Calculated properties

VSi [Amm2] by DFT (PBEsol) (remark: doubtful: it includes the strain energy of another functional's geometry) -> enthalpy of formation -0.4 eV per atom
GeSi2C2Sn [P3m1] by MACE-MPA-0 (machine-learned potential) -> enthalpy of formation 0.4 eV per atom
Au4C3 [#166] by PET-MAD-S 1.6 (machine-learned potential) (remark: doubtful: it relaxed to a cell whose proportions differ from the given one's by over 8%) -> enthalpy of formation 1.7 eV per atom
NiPdGe2 [#11] by SevenNet-0 (machine-learned potential) -> enthalpy of formation -0.4 eV per atom
Gd2Co12P7 [#174] by PBE+U -> enthalpy of formation -0.8 eV per atom
LiTaO3 [P4/mbm] by MACE-MPA-0 (machine-learned potential) -> enthalpy of formation -2.8 eV per atom [measured: LiTaO3 (hexagonal, R3c): formation enthalpy = -1419.2 kJ/mol, or -2.9418 eV/atom (298 K)]
Y2GeHfO7 [#8] by DFT (r2SCAN) -> enthalpy of formation -3.3 eV per atom
NbMo2 [#164] by DFT (r2SCAN) -> enthalpy of formation -0.1 eV per atom
Ba2LaRuO6 [P-1] by DFT-LDA (remark: doubtful: it includes the strain energy of another functional's geometry) -> enthalpy of formation -2.8 eV per atom
AlTaN2O [#69] by DFT (PBE) -> enthalpy of formation -0.9 eV per atom
Zn2Sn2P3As [#5] by DFT (PBE) -> enthalpy of formation -0.2 eV per atom
BaPtSn [#187] by LAK (remark: doubtful: it includes the strain energy of another functional's geometry) -> enthalpy of formation -0.8 eV per atom